Simulation summary

- Na3OI (space group Pm-3m), -2.4% biaxial strain in the (001) plane: HSE06@PBE calculated electronic band gap 3.60 eV
- AlB2Ga3N6 (space group #38), at 1 gigapascals: r2SCAN+rVV10 calculated electronic band gap 2.36 eV
- As2Ga3P (space group #44): GGA-PBEsol calculated electronic band gap 1.04 eV
- hafnium zirconium oxide (Hf2ZrO6) (space group #139), at 12 gigapascals: revPBE calculated electronic band gap 3.65 eV
- WMoSe3Te (space group P3m1), at 3 GPa: HSE06@PBE calculated electronic band gap 0.89 eV
- ordered Sn0.5Si0.5O2 (space group #113), in the unit cell of SnGeO4: GGA-PBEsol calculated electronic band gap 0.78 eV
- tetragonal rutile O2Sn: PBE0@PBE calculated electronic band gap 3.44 eV; vs lab value: band gap 3.5 eV (n-type electrode)
- zirconium tantalum carbide (ZrTa6C7) (space group #166): LDA calculated electronic band gap 0.00 eV
- potassium scandium vanadium phosphide (KSc3VP4) (space group #215): LDA calculated electronic band gap 0.00 eV
- L12 CuPt3, +3.6% shear, axes [110] and [001]: GGA-PBE calculated electronic band gap 0.00 eV
- GeSb2SeTe3 (space group #8), -2% (010) biaxial strain: LDA calculated electronic band gap 0.00 eV
- theta-Al2O3 (space group C2/m), -2% uniaxial strain along [001]: GGA-PBEsol calculated electronic band gap 4.63 eV; vs lab value: unstrained Al2O3 (θ, C2/m): band gap 7.4 eV
- Hg3S2Se (space group #164), in the unit cell of Pb3S2Se: r2SCAN+rVV10 calculated electronic band gap 0.00 eV
- hafnium sulfide (HfS2) (space group #227), -1% (111) biaxial strain: GGA-PBEsol calculated electronic band gap 0.48 eV; vs lab value: unstrained HfS2 (phase not stated): band gap 1.96 eV (single crystal, 298 K, indirect, E perpendicular to c, optical transmission)
- Os-Co compound OsCo (space group #221): PW91 calculated electronic band gap 0.00 eV
- AsMg3P (space group #67), under biaxial strain of -3% in the (100) plane, other dimensions fixed: HSE06@PBE calculated electronic band gap 1.32 eV
- CHfSiW (space group #160): WC calculated electronic band gap 0.00 eV
- HfWO5 (space group Pmm2): HSE06@PBE calculated electronic band gap 1.33 eV
- ordered Mg0.5Zn0.5Te (space group #160), [11-20] axis strained uniaxially by -1%: HSE06@PBE calculated electronic band gap 2.15 eV
- sodium niobium chloride (NaNbCl6), two-dimensional crystal: HSE06@PBE calculated electronic band gap 3.99 eV
- W-Nb compound W3Nb (space group #10): GGA-PBE calculated electronic band gap 0.00 eV
- ordered MoSe0.5S1.5, two-dimensional crystal, uniaxial ε = -0.8% along the shortest lattice translation: HSE06@PBE calculated electronic band gap 2.27 eV
- Bi2GeSb2Se7 (space group #156): HSE06@PBE (remark: doubtful: the step to a band edge, which was taken from another method's bands, may not hold here) calculated electronic band gap 0.34 eV
- lutetium telluride (Lu8Te) (space group #189), [11-20] axis strained uniaxially by -1%: r²SCAN calculated electronic band gap 0.00 eV